r2SCAN+rVV10 predicts that a slab of Pca2_1 Hf0.5Zr0.5O2(111) in contact on both sides with the (111) surface of short-circuited platinum electrodes (6 cation planes thick, ordered alloy, fcc Pt strained to fit the film, abrupt single-domain model, polarization counted from cubic fluorite, with Si in place of all the outermost cations at its top interface, polarized toward the top interface) (remark: not checked against measurements; an electrode reconstructed) has a normal component of the zero-field polarization for the geometry of the film's central layers, measured from centrosymmetric cubic fluorite of 27.6 μC/cm² and a perpendicular strain ε⊥ at the centre of the film, measured from bulk with the same in-plane lattice of 0.1 %. r2SCAN+rVV10 predicts that a shorted Ga0.67Sc0.33N thin-film capacitor (wurtzite structure, (0001) orientation) with TiB2(0001) electrodes terminated by boron (8 cation layers, ordered alloy with the minority cation in zigzag chains, AlB2-structure TiB2 electrodes strained to the film's in-plane lattice, single domain) (remark: not checked against measurements; the electrode is strained by up to 5.3%; an electrode reconstructed; an interface reacted) has a zero-field Pz of the mid-film structure (layered hexagonal reference) of 119.0 μC/cm², an electric displacement field at the center of the film of 121.8 μC/cm² and a perpendicular strain ε⊥ at the centre of the film, measured from bulk with the same in-plane lattice of 0.5 %. r2SCAN+rVV10 predicts that a short-circuited TiN(111)/AlN(0001)/TiN(111) capacitor with a wurtzite film and Ti-terminated electrodes (8 cation planes thick, rock-salt TiN strained to fit the film, abrupt single-domain model, with 1/3 N added for each outermost cation at its top interface, polarized away from the top interface) (remark: not checked against measurements) has a zero-field Pz of the mid-film structure (layered hexagonal reference) of 133.9 μC/cm², an electric displacement field at the center of the film of 132.8 μC/cm², a perpendicular strain ε⊥ at the centre of the film, measured from bulk with the same in-plane lattice of -0.1 % and an average out-of-plane polar off-centering of cations relative to anions in the bulk of 0.59 Å. r2SCAN+rVV10 predicts that a short-circuited Mo(110)/ZrO2(001)/Mo(110) capacitor with a polar Pca2_1 film (single-domain ferroelectric 10 cation planes thick, misfit taken up by straining bcc Mo, abrupt interfaces, taking P = 0 for cubic fluorite) (remark: not checked against measurements) has a normal component of the zero-field polarization for the geometry of the film's central layers, measured from centrosymmetric cubic fluorite of 53.6 μC/cm², an electric displacement field at the center of the film of 53.5 μC/cm², a perpendicular strain ε⊥ at the centre of the film, measured from bulk with the same in-plane lattice of 0.0 % and an average out-of-plane polar off-centering of cations relative to anions in the bulk of 0.29 Å.